Simulation summary

When an O atom (of a hydroxyl; neighbours Zn at 2.03 Å (which has 5 O), Zn at 2.05 Å (4 O), In at 2.26 Å (6 O); H at 0.969 Å; 0.97 Å from the defect) at interstitial H (charge +1; as a hydroxyl; nearest metals Zn at 2.4 Å, Zn at 2.4 Å, Zn at 2.5 Å, Zn at 2.6 Å and In at 2.8 Å) in amorphous In-Zn oxide (In:Zn = 1:2) is calculated with LAK on r2SCAN geometries (remark: such values missed their lab check; a learned potential made the glass), the quadrupole coupling C_Q of ¹⁷O is -6.75 MHz and the field-gradient asymmetry η is 0.30.
When an O atom (of a hydroxyl; neighbours In at 2.16 Å (which has 5 O), In at 2.36 Å (6 O); H at 0.976 Å; 0.98 Å from the defect) at interstitial H (charge +1; as a hydroxyl; nearest metals In at 2.6 Å, In at 2.6 Å, In at 3.0 Å, In at 3.4 Å and In at 3.4 Å) in amorphous indium gallium oxide with an atomic In:Ga ratio of 1:1 (spectrum broadened by 1 eV, photon energies calibrated using the experimental ZnO peak) is calculated with r2SCAN with half a core hole (remark: not checked against measurements; a learned potential made the glass), the peak cross-section of the O K-edge absorption (1st of 2 peaks) is 1.05 Mb and the peak cross-section of the O K-edge absorption (2nd of 2 peaks) is 1.30 Mb.
When the polar Pca2₁ phase of ZrO₂ with 9.38 cat.% Y and 9.38 cat.% V (zero pressure, single Zr₂₆Y₃V₃O₆₄ SQS realization, uniform (no nucleation or domain walls) switching via Pbcm with through-plane O displacement past the cations) is calculated with LDA (remark: not checked against measurements; the polar phase is strongly distorted), the switching barrier is 87.7 meV per formula unit, the energy of the reversed state relative to the start, with the dopants left in place is 11.5 meV per formula unit and the spontaneous polarization (half the charge switched along c) is 78.1 μC/cm².
When the aqueous cleavage of the Si-O bond of Si(CH₃)₂-O in the ring Si(CH₃)₂O(SiH₂O) (a cluster model of a low-k organosilicate) by H₃PO₄ (3 additional explicit waters, etchant concentration 1 mol/L, associative mechanism, alternative to the lowest-energy path located) is calculated with PBE0-D3(BJ)/SMD//B3LYP-D4 (remark: this method missed its lab check), the Gibbs energy barrier at 25 °C (largest rise from the reactants or any minimum reached first) is 53.4 kJ/mol.
When IrAl3 in P63/mmc (Na3As-type structure, in tension along [2-1-10], other stresses relaxed) is calculated with PBEsol (remark: past the first instability in r2SCAN), the true tensile stress (at 20% tensile strain) is 20.9 GPa, the true tensile stress (at 22.5% tensile strain) is 21.2 GPa, the true tensile stress (at 25% tensile strain) is 21.3 GPa, the true tensile stress (at 27.5% tensile strain) is 21.3 GPa, the true tensile stress (at 30% tensile strain) is 21.1 GPa and the true tensile stress (at 32.5% tensile strain) is 20.7 GPa.
When the lanthanum–vacancy complex (LaHf–VO) in zircon-type hafnium orthosilicate (most stable configuration of each charge state) is calculated with HSE06 (remark: the supercell may bias an open shell's anisotropy; not checked against measurements), the transition level above the valence band top at a hydrostatic volume change of -1.5% (-1/-2) is 6.669 eV, the transition level above the valence band top at a hydrostatic volume change of +1.5% (-1/-2) is 6.585 eV, the transition level above the valence band top at -2% biaxial strain in the (001) plane (-1/-2) is 6.567 eV, the transition level above the valence band top at +2% biaxial strain in the (001) plane (-1/-2) is 6.671 eV, the transition level above the valence band top at -1% strain under uniaxial stress along [100] in the most favourable orientation (-1/-2) is 6.595 eV and the transition level above the valence band top at +1% strain under uniaxial stress along [100] in the most favourable orientation (-1/-2) is 6.621 eV.
We ran HSE06 on r2SCAN geometries on an H on metal at an O vacancy holding one H (charge -1; with two electrons trapped on metals) in amorphous Ga-Zn oxide (Ga:Zn = 2:1) (remark: such values missed their lab check, which had only other elements; a learned potential made the glass; some sites may ionize in a larger cell; some sites include a lasting rearrangement of the glass) and found that its size of the quadrupole coupling C_Q of ²H (mean over 26 sites) is 0.073 MHz, its size of the quadrupole coupling C_Q of ²H (lowest of 26 sites) is 0.036 MHz, its size of the quadrupole coupling C_Q of ²H (highest of 26 sites) is 0.096 MHz, its scatter (1σ) of the size of the quadrupole coupling C_Q of ²H (over 26 sites) is 0.017 MHz, its size of the quadrupole coupling C_Q of ²H (mean over the 5 sites where it's bonded to 1 Ga) is 0.076 MHz and its size of the quadrupole coupling C_Q of ²H (mean over the 8 sites where it's bonded to 2 Ga) is 0.076 MHz.
When H loss from Si₃H₈* to form SiH₃SiH₂SiH₂* and H* on the Si-terminated (111) facet of C54-type TiSi₂ already bearing 5.9 I adatoms per nm² (A = 1.36 nm²) is calculated with optB88-vdW//rev-vdW-DF2 (remark: the same calculation in rev-vdW-DF2 missed its lab check on clean surfaces' barriers; the layer has a lower arrangement that the search missed; the layer rearranges into a higher form than its reference, and a lower one may exist; it binds differently on the clean surface), the energy of the transition state less that on the clean surface, both relative to the gas is 0.53 eV.
We ran r2SCAN+rVV10 on a short-circuited TaC(111)/ZnO(0001)/TaC(111) capacitor with a wurtzite film and Ta-terminated electrodes (single-domain model, film thickness of 8 cation planes, TaC (rock salt) epitaxially strained to the film) (remark: not checked against measurements; an interface reacted; carriers spilled into the film in r2SCAN+rVV10, so barriers and fields reflect a pinned band edge, not the interface) and found that its out-of-plane zero-field polarization of the structure in the film's middle (counted from the layered hexagonal structure) is 88.0 μC/cm².
We ran r2SCAN+rVV10 on antipolar orthorhombic (Pbca) HfO₂ co-doped with 6.25 cat.% La and 6.25 cat.% P (zero stress, one Hf₂₈La₂P₂O₆₄ special quasirandom structure (SQS)) and found that its effective coordination number of La is 6.7, its mean bond length of La is 2.399 Å, its effective coordination number of Hf is 6.5, its mean bond length of Hf is 2.125 Å, its effective coordination number of P is 4.0 and its mean bond length of P is 1.553 Å.
We ran rev-vdW-DF2 on SiH₃CH₃* → SiH₂CH₃* + H* on Co/Si-terminated CoSi(100) with 1.9 Cp/nm² preadsorbed (A = 1.56 nm²) and found that its Si-H distance in the transition state (breaking bond) is 2.50 Å, its magnitude of the transition state's imaginary frequency (rigid slab) is 434 cm-1, its net Bader charge on the adsorbate in the transition state is -0.24 e and its zero-point correction to the forward barrier is -0.08 eV.
When the transition state of the gas-phase ligand exchange MoI4 + Zn(C2H5)2 → Mo(C2H5)I3 + Zn(C2H5)I (triplet path) is calculated with ωB97X-D3(BJ), the Zn-I distance (forming bond) is 2.85 Å and the Zn-I Mayer bond order (forming bond) is 0.23.